Calculated properties

| Crystal | Space group | System | Method | Result |
|---|---|---|---|---|
| MoMn | Cmmm | (010) surface, 12.7 Å film | DFT-PBEsol | nearest-neighbor distance averaged over all atoms 2.542 Å; z_max − z_min of the slab's atomic positions 10.59 Å; minimum atomic pair distance r_min 2.518 Å |
| Cu | - | (111) surface slab, around 10 angstroms thick, outermost copper swapped out for nickel | DFT-PBEsol | nearest-neighbor distance averaged over all atoms 2.479 Å; thickness between the outermost atoms 8.125 Å; nearest-neighbor distance between a substituted site and the rest of the film 2.468 Å |
| alpha-PbO2-type SnO2 | Pbcn | (001) surface, 10.5 Å film | DFT-r2SCAN | nearest-neighbor distance averaged over all atoms 2.015 Å; z_max − z_min of the slab's atomic positions 9.689 Å; minimum atomic pair distance r_min 1.966 Å |
| CuBiSCl2 | Cmcm | (100) facet, t_film = 8.0 Å | DFT-PBE | nearest-neighbor distance averaged over all atoms 2.504 Å; z_max − z_min of the slab's atomic positions 6.765 Å; minimum atomic pair distance r_min 2.247 Å |
| ordered Hg0.5Mg0.5Se0.5Te0.5 | R3m | (11-20) facet, t_film = 6.7 Å | DFT-PBE | nearest-neighbor distance averaged over all atoms 2.654 Å; z_max − z_min of the slab's atomic positions 5.174 Å; minimum atomic pair distance r_min 2.548 Å |
| Fe2Co2PtNi | P4/mmm | (110) facet, t_film = 6.1 Å | DFT-PBE | nearest-neighbor distance averaged over all atoms 2.430 Å; z_max − z_min of the slab's atomic positions 4.160 Å; minimum atomic pair distance r_min 2.370 Å |
| YAgF4 | R-3m | (11-20) facet, t_film = 7.9 Å | DFT-PBE | nearest-neighbor distance averaged over all atoms 2.229 Å; z_max − z_min of the slab's atomic positions 6.143 Å; minimum atomic pair distance r_min 2.156 Å |
| ordered VOCl0.5Br0.5 | Pmm2 | nanosheet, 2 ML | PBE+D3(BJ) | nearest-neighbor distance averaged over all atoms 2.108 Å; thickness between the outermost atoms 13.45 Å; average layer spacing d_avg 8.118 Å |
| BaNi2P2 | I4/mmm | (100) facet, t_film = 7.9 Å | DFT-PBE | nearest-neighbor distance averaged over all atoms 2.424 Å; z_max − z_min of the slab's atomic positions 6.202 Å; minimum atomic pair distance r_min 2.165 Å |
| NbSiAs | P4/nmm | (100) surface, 10.4 Å film | DFT-PBEsol | nearest-neighbor distance averaged over all atoms 2.565 Å; z_max − z_min of the slab's atomic positions 8.704 Å; minimum atomic pair distance r_min 2.434 Å |
| ZrPtGe2 | Pmn2_1 | (100) facet, t_film = 6.2 Å | DFT-PBE | nearest-neighbor distance averaged over all atoms 2.657 Å; z_max − z_min of the slab's atomic positions 4.581 Å; minimum atomic pair distance r_min 2.576 Å |
| WMoSi4 | Cmmm | (010) surface, 15.8 Å film | DFT-PBE | nearest-neighbor distance averaged over all atoms 2.575 Å; z_max − z_min of the slab's atomic positions 14.25 Å; minimum atomic pair distance r_min 2.519 Å |